Computed values

crystal; space group; method; remark; shear modulus (Hill average) [GPa]; Young's modulus (Hill average) [GPa]; elastic constant C11 [GPa]; elastic constant C12 [GPa]; elastic constant C44 [GPa]; Poisson's ratio (Hill average)
RuFe; Pm-3m, No. 221; r2SCAN; doubtful; 103.7; 270.1; 328.3; 178.3; 128.7; 0.303